Simulation summary

## hexagonal YMn6Ge6(10-11) surface (space group P6/mmm, hexagonal), 7.7 Å film
r2SCAN results
average nearest-neighbor distance ⟨dNN⟩: 2.557 Å
extent of the slab's atomic coordinates along the surface normal: 7.054 Å
smallest interatomic separation: 2.499 Å

## monoclinic HfPt4S4Se6 (space group Cm, monoclinic), freestanding sheet, 2 layers
r²SCAN+D3(BJ) results
average nearest-neighbor distance ⟨dNN⟩: 2.453 Å
thickness between the outermost atoms: 9.093 Å
mean interlayer spacing ⟨d⟩: 5.684 Å

## V4Rh (space group C2/m), (001) surface, 15.7 Å film
r2SCAN results
average nearest-neighbor distance ⟨dNN⟩: 2.475 Å
extent of the slab's atomic coordinates along the surface normal: 14.86 Å
smallest interatomic separation: 2.384 Å

## orthorhombic CaMgIn(001) surface (space group Pnma, orthorhombic), 8.7 Å film
r2SCAN results
average nearest-neighbor distance ⟨dNN⟩: 3.035 Å
extent of the slab's atomic coordinates along the surface normal: 7.179 Å
smallest interatomic separation: 2.902 Å

## monoclinic ZrTa2C3(010) surface (space group C2/c, monoclinic), 9.6 Å film
r2SCAN results
average nearest-neighbor distance ⟨dNN⟩: 2.167 Å
extent of the slab's atomic coordinates along the surface normal: 8.040 Å
smallest interatomic separation: 2.078 Å

## rhombohedral SrPdGa2(10-10) surface (space group R-3m, rhombohedral), 9.9 Å film
PBEsol results
average nearest-neighbor distance ⟨dNN⟩: 2.661 Å
extent of the slab's atomic coordinates along the surface normal: 8.504 Å
smallest interatomic separation: 2.458 Å

## monoclinic VNbO4(001) surface (space group P2/c, monoclinic), 5.0 Å film
HSE06 results
average nearest-neighbor distance ⟨dNN⟩: 1.868 Å
extent of the slab's atomic coordinates along the surface normal: 4.173 Å
smallest interatomic separation: 1.810 Å

## monoclinic NaO2Cl(100) surface (space group C2/c, monoclinic), 14.5 Å film
HSE06 results
average nearest-neighbor distance ⟨dNN⟩: 1.762 Å
extent of the slab's atomic coordinates along the surface normal: 13.12 Å
smallest interatomic separation: 1.549 Å

## Ti3V2C5, (010) slab, about 8 Å thick, with Zr for the outermost Ti
PBEsol results
average nearest-neighbor distance ⟨dNN⟩: 2.043 Å
thickness between the outermost atoms: 6.634 Å
nearest-neighbour separation between a substitutional atom and the host film: 2.092 Å

## tetragonal RuPt5Pd4(101) surface (space group P4/mmm, tetragonal), 10.8 Å film
r2SCAN results
average nearest-neighbor distance ⟨dNN⟩: 2.670 Å
extent of the slab's atomic coordinates along the surface normal: 10.34 Å
smallest interatomic separation: 2.572 Å

## trigonal Y3AuZn2(11-20) surface (space group P-3m1, trigonal), 7.5 Å film
r2SCAN results
average nearest-neighbor distance ⟨dNN⟩: 3.001 Å
extent of the slab's atomic coordinates along the surface normal: 5.083 Å
smallest interatomic separation: 2.868 Å

## Ti5As2S (space group Pbam), (100) surface, 10.2 Å film
r2SCAN results
average nearest-neighbor distance ⟨dNN⟩: 2.417 Å
extent of the slab's atomic coordinates along the surface normal: 9.442 Å
smallest interatomic separation: 2.248 Å

## monoclinic K2Li2ThS4(010) surface (space group C2/m, monoclinic), 4.1 Å film
HSE06 results
average nearest-neighbor distance ⟨dNN⟩: 2.549 Å
extent of the slab's atomic coordinates along the surface normal: 3.985 Å
smallest interatomic separation: 2.338 Å

## tetragonal Sc4Ru3Co(100) surface (space group I4/mmm, tetragonal), 11.1 Å film
r2SCAN results
average nearest-neighbor distance ⟨dNN⟩: 2.682 Å
extent of the slab's atomic coordinates along the surface normal: 8.889 Å
smallest interatomic separation: 2.595 Å

## tetragonal AuCu(100) surface (space group I41/amd, tetragonal), 11.3 Å film
r2SCAN results
average nearest-neighbor distance ⟨dNN⟩: 2.634 Å
extent of the slab's atomic coordinates along the surface normal: 9.531 Å
smallest interatomic separation: 2.585 Å

## SrPdIn (space group Pnma), (001) surface, 4.2 Å film
r2SCAN results
average nearest-neighbor distance ⟨dNN⟩: 2.805 Å
extent of the slab's atomic coordinates along the surface normal: 3.206 Å
smallest interatomic separation: 2.695 Å

## tetragonal UCuSb2(100) surface (space group P4/nmm, tetragonal), 6.4 Å film
PBEsol results
average nearest-neighbor distance ⟨dNN⟩: 2.801 Å
extent of the slab's atomic coordinates along the surface normal: 4.511 Å
smallest interatomic separation: 2.557 Å

## rhombohedral Y2SnN(11-20) surface (space group R-3m, rhombohedral), 5.2 Å film
r2SCAN results
average nearest-neighbor distance ⟨dNN⟩: 2.486 Å
extent of the slab's atomic coordinates along the surface normal: 3.692 Å
smallest interatomic separation: 2.231 Å

## BeZnS2, (010) slab, about 7 Å thick ({110} on the underlying cubic axes), with Se for the outermost S
PBEsol results
average nearest-neighbor distance ⟨dNN⟩: 2.130 Å
thickness between the outermost atoms: 6.254 Å
nearest-neighbour separation between a substitutional atom and the host film: 2.130 Å

## GaMoO4F (space group P4/nmm), (100) surface, 10.2 Å film
PBEsol results
average nearest-neighbor distance ⟨dNN⟩: 1.804 Å
extent of the slab's atomic coordinates along the surface normal: 9.533 Å
smallest interatomic separation: 1.685 Å

## Hf2IrSi2, (100) slab, about 8 Å thick (on the ordered crystal's own axes), with Ru for the outermost Ir
PBEsol results
average nearest-neighbor distance ⟨dNN⟩: 2.514 Å
thickness between the outermost atoms: 6.017 Å
nearest-neighbour separation between a substitutional atom and the host film: 2.329 Å

## rhombohedral Ca2LaAg2Ge2(11-20) surface (space group R-3m, rhombohedral), 11.4 Å film
r2SCAN results
average nearest-neighbor distance ⟨dNN⟩: 2.824 Å
extent of the slab's atomic coordinates along the surface normal: 9.839 Å
smallest interatomic separation: 2.600 Å

## tetragonal LaFeGe3(100) surface (space group I4mm, tetragonal), 6.5 Å film
PBEsol results
average nearest-neighbor distance ⟨dNN⟩: 2.501 Å
extent of the slab's atomic coordinates along the surface normal: 4.507 Å
smallest interatomic separation: 2.282 Å

## monoclinic Ti5MoC6(010) surface (space group C2/m, monoclinic), 13.7 Å film
r2SCAN results
average nearest-neighbor distance ⟨dNN⟩: 2.093 Å
extent of the slab's atomic coordinates along the surface normal: 12.16 Å
smallest interatomic separation: 2.022 Å

## tetragonal Au8Al(101) surface (space group I4/mmm, tetragonal), 7.2 Å film
PBEsol results
average nearest-neighbor distance ⟨dNN⟩: 2.686 Å
extent of the slab's atomic coordinates along the surface normal: 5.647 Å
smallest interatomic separation: 2.625 Å

## monoclinic Pd2Au2Cu(110) surface (space group C2/m, monoclinic), 3.5 Å film
r2SCAN results
average nearest-neighbor distance ⟨dNN⟩: 2.556 Å
extent of the slab's atomic coordinates along the surface normal: 2.898 Å
smallest interatomic separation: 2.487 Å

## tetragonal NiCu4Al5(101) surface (space group P4/mmm, tetragonal), 11.6 Å film
r2SCAN results
average nearest-neighbor distance ⟨dNN⟩: 2.493 Å
extent of the slab's atomic coordinates along the surface normal: 10.69 Å
smallest interatomic separation: 2.419 Å

## orthorhombic W3Mo2Ni(110) surface (space group Amm2, orthorhombic), 7.8 Å film
r2SCAN results
average nearest-neighbor distance ⟨dNN⟩: 2.534 Å
extent of the slab's atomic coordinates along the surface normal: 6.205 Å
smallest interatomic separation: 2.478 Å

## tetragonal YScInN3(100) surface (space group P4/nmm, tetragonal), 8.3 Å film
r2SCAN results
average nearest-neighbor distance ⟨dNN⟩: 2.232 Å
extent of the slab's atomic coordinates along the surface normal: 6.694 Å
smallest interatomic separation: 2.157 Å

## CaLa2Te3, (10-10) slab, about 12 Å thick ({211} on the underlying cubic axes), with Lu for the outermost La
PBEsol results
average nearest-neighbor distance ⟨dNN⟩: 3.007 Å
thickness between the outermost atoms: 10.18 Å
nearest-neighbour separation between a substitutional atom and the host film: 2.853 Å

## rhombohedral Pt4B(0001) surface (space group R-3m, rhombohedral), 21.0 Å film
r2SCAN results
average nearest-neighbor distance ⟨dNN⟩: 2.278 Å
extent of the slab's atomic coordinates along the surface normal: 18.85 Å
smallest interatomic separation: 2.146 Å

## tetragonal TaVO5(100) surface (space group P4/n, tetragonal), 13.6 Å film
PBEsol results
average nearest-neighbor distance ⟨dNN⟩: 1.742 Å
extent of the slab's atomic coordinates along the surface normal: 13.07 Å
smallest interatomic separation: 1.576 Å